First-principles data

| crystal | symmetry | case | theory | 50% thermal conductivity accumulation frequency [cm^-1] | 90% thermal conductivity accumulation frequency [cm^-1] |
|---|---|---|---|---|---|
| SnI2O6F2 | P21 | at 300 K | r2SCAN+rVV10 | 43 | 174 |
| MnGeN2 | Pna21 | at 600 K | DFT (r2SCAN) | 77 | 167 |
| ordered GeSe0.25S0.75 | P-1, #2 | 600 K | r2SCAN+rVV10 | 47 | 105 |
| Al8C3N4 | R-3m, #166 | 300 K | DFT (r2SCAN) | 167 | 349 |
| manganese silicon telluride (Mn3Si2Te6) | P-31c, #163 | 300 K | r2SCAN+rVV10 | 35 | 78 |
| sellaite (magnesium fluoride) | - | 600 K | DFT (r2SCAN) | 163 | 341 |
| Sr2In2O5 | C2/m, #12 | 300 K | DFT (r2SCAN) | 58 | 169 |
| Sr3P6O6N8 | P-3 | at 600 K | DFT (r2SCAN) | 82 | 658 |
| Na2MnGe2Se6 | I4/mcm, #140 | 300 K | r2SCAN+rVV10 | 27 | 106 |
| Al(SeO4)F | C2/c | at 600 K | DFT (r2SCAN) | 97 | 391 |
| Hf2TiPt4Sb4 | I-42m, #121 | 300 K | DFT (r2SCAN) | 42 | 91 |